Within r²SCAN, A15 Fe is found to have a spectral reflectance R(λ) at 450 nm of 52 %, a spectral reflectance R(λ) at 550 nm of 59 %, a spectral reflectance R(λ) at 633 nm of 57 % and a spectral reflectance R(λ) at 650 nm of 56 %.
In3Se [Cmmm, #65] was studied in r2SCAN+rVV10, where its spectral reflectance R(λ) at 450 nm equals 58 %, its spectral reflectance R(λ) at 550 nm equals 51 %, its spectral reflectance R(λ) at 633 nm equals 58 % and its spectral reflectance R(λ) at 650 nm equals 60 %.
Within r²SCAN, Zr10Al3Sb3 [P-62m, #189] is found to have a spectral reflectance R(λ) at 450 nm of 47 %, a spectral reflectance R(λ) at 550 nm of 55 %, a spectral reflectance R(λ) at 633 nm of 53 % and a spectral reflectance R(λ) at 650 nm of 53 %.
SrCu4BiP2 [P4/mmm, #123] was studied in r²SCAN, where its spectral reflectance R(λ) at 450 nm equals 38 %, its spectral reflectance R(λ) at 550 nm equals 39 %, its spectral reflectance R(λ) at 633 nm equals 41 % and its spectral reflectance R(λ) at 650 nm equals 40 %.
Cu6AmO8Cl [Fm-3m, #225] was studied in r2SCAN+U, where its spectral reflectance R(λ) at 450 nm equals 24 %, its spectral reflectance R(λ) at 550 nm equals 23 %, its spectral reflectance R(λ) at 633 nm equals 23 % and its spectral reflectance R(λ) at 650 nm equals 23 %.
Within r²SCAN, Pd5ZnS [P4/mmm, #123] is found to have a spectral reflectance R(λ) at 450 nm of 55 %, a spectral reflectance R(λ) at 550 nm of 59 %, a spectral reflectance R(λ) at 633 nm of 64 % and a spectral reflectance R(λ) at 650 nm of 66 %.
Within r²SCAN, Nb4GaSb2 [I4/mcm, #140] is found to have a spectral reflectance R(λ) at 450 nm of 50 %, a spectral reflectance R(λ) at 550 nm of 51 %, a spectral reflectance R(λ) at 633 nm of 53 % and a spectral reflectance R(λ) at 650 nm of 53 %.
Within r2SCAN+rVV10, Y5Te5Se2 [C2/m, #12] is found to have a spectral reflectance R(λ) at 450 nm of 36 %, a spectral reflectance R(λ) at 550 nm of 27 %, a spectral reflectance R(λ) at 633 nm of 24 % and a spectral reflectance R(λ) at 650 nm of 24 %.
CuAl3 [Pnma] was studied in r²SCAN, where its spectral reflectance R(λ) at 450 nm equals 80 %, its spectral reflectance R(λ) at 550 nm equals 77 %, its spectral reflectance R(λ) at 633 nm equals 78 % and its spectral reflectance R(λ) at 650 nm equals 78 %.
HfPd12Sn3 [P4/mmm, #123] was studied in r²SCAN, where its spectral reflectance R(λ) at 450 nm equals 61 %, its spectral reflectance R(λ) at 550 nm equals 64 %, its spectral reflectance R(λ) at 633 nm equals 65 % and its spectral reflectance R(λ) at 650 nm equals 65 %.
Within r²SCAN, Hf8C2O [C2/m, #12] is found to have a spectral reflectance R(λ) at 450 nm of 45 %, a spectral reflectance R(λ) at 550 nm of 45 %, a spectral reflectance R(λ) at 633 nm of 46 % and a spectral reflectance R(λ) at 650 nm of 46 %.
Within r²SCAN, CrMnAl2 [P4mm, #99] is found to have a spectral reflectance R(λ) at 450 nm of 49 %, a spectral reflectance R(λ) at 550 nm of 51 %, a spectral reflectance R(λ) at 633 nm of 54 % and a spectral reflectance R(λ) at 650 nm of 55 %.
Within r²SCAN, Ti2CrPtN [P4/mmm, #123] is found to have a spectral reflectance R(λ) at 450 nm of 49 %, a spectral reflectance R(λ) at 550 nm of 50 %, a spectral reflectance R(λ) at 633 nm of 50 % and a spectral reflectance R(λ) at 650 nm of 49 %.
Within r²SCAN, La2Ru4Ge3P [P4mm, #99] is found to have a spectral reflectance R(λ) at 450 nm of 40 %, a spectral reflectance R(λ) at 550 nm of 46 %, a spectral reflectance R(λ) at 633 nm of 44 % and a spectral reflectance R(λ) at 650 nm of 44 %.
Ti2Nb3Si4 [P21/c, #14] was studied in r²SCAN, where its spectral reflectance R(λ) at 450 nm equals 47 %, its spectral reflectance R(λ) at 550 nm equals 50 %, its spectral reflectance R(λ) at 633 nm equals 52 % and its spectral reflectance R(λ) at 650 nm equals 52 %.
Ba2MgIn3Al4 [P-4m2, #115] was studied in r²SCAN, where its spectral reflectance R(λ) at 450 nm equals 62 %, its spectral reflectance R(λ) at 550 nm equals 59 %, its spectral reflectance R(λ) at 633 nm equals 61 % and its spectral reflectance R(λ) at 650 nm equals 60 %.